PBEsol on r2SCAN geometries gives the anti-phase boundary on the (110) plane in CuPd (Pm-3m) (1/2[1-11] translation, with the structure then moved off ideal parallel to the fault plane) (remark: the same calculation in r2SCAN missed its lab check) a planar fault energy of 144 mJ/m².
r2SCAN gives the laterally shifted antiphase boundary on (110) in InSb (F-43m) (after a lateral shift from the ideal structure) (remark: not checked against measurements) a planar fault energy of 417 mJ/m².